| Formula | System | Functional | Remark | ΔE_sub [eV] |
|---|---|---|---|---|
| post-perovskite magnesium metasilicate | Pt at the Si position (Pt_Si), on 1 of 6 sublattice sites | r²SCAN | doubtful: two programs disagree under PBEsol | 6.96 |